First-principles data

DFT (PBE) predicts that a sheet of titanous chloride (TiCl₃) (remark: doubtful) has a lowest ω_opt(Γ) (< 0 if imaginary) of -209.3 cm^-1.

PET-MAD-S 1.6 (machine-learned potential) predicts that MgHgS2 (space group R3m) (-2.4% uniaxial strain along [11-20]) has a lowest ω_opt(Γ) (< 0 if imaginary) of 44.84 cm^-1.

DFT (PBEsol) predicts that IrCo3GeSi3 (space group R3) (at 7.5 GPa) has a lowest ω_opt(Γ) (< 0 if imaginary) of 151.2 cm^-1.

Experimentally, unstrained BaTe (cubic, Fm-3m) has a refractive index of 2.44 (at 589 nm, 298 K). Experimentally, unstrained BaTe (rock-salt, Fm-3m) has an electronic permittivity of 5.66. DFT (PBE) predicts that rock-salt barium monotelluride (space group Fm3̄m) (+1.2% uniaxial strain along [001]) has a lowest ω_opt(Γ) (< 0 if imaginary) of 79.51 cm^-1, an ε_∞ (isotropic average) of 5.947 and a n_∞ (orientational average) of 2.439.

PW91 gives β-elemental tin (+2% biaxial strain in the (001) plane) a lowest ω_opt(Γ) (< 0 if imaginary) of 28.19 cm^-1.

In the lab, BP (F-43m) shows an electronic permittivity of 7.8 (300 K). DFT (PBE) gives wurtzite boron monophosphide a lowest ω_opt(Γ) (< 0 if imaginary) of 215.7 cm^-1 and an ε_∞ (isotropic average) of 9.064.

DFT (LDA) predicts that ordered Sn₀.₅Ge₀.₅O₂ (space group Cmmm) has a lowest ω_opt(Γ) (< 0 if imaginary) of 127.6 cm^-1.

DFT (PBEsol) gives HfO2 (space group P42/nmc) a lowest ω_opt(Γ) (< 0 if imaginary) of 104.4 cm^-1.

MACE-MPA-0 (machine-learned potential) gives SnAl₂PbO₆ (space group R32) a lowest ω_opt(Γ) (< 0 if imaginary) of -206.0 cm^-1.

DFT (PBEsol) predicts that α-titanium has a lowest ω_opt(Γ) (< 0 if imaginary) of 126.9 cm^-1.

vdW-DF-C09 gives marcasite-type ruthenium diantimonide (+2.4% biaxial strain in the (001) plane) a lowest ω_opt(Γ) (< 0 if imaginary) of 86.60 cm^-1.

SevenNet-0 (machine-learned potential) gives NbTiCo4 (space group F-43m) a lowest ω_opt(Γ) (< 0 if imaginary) of 62.17 cm^-1.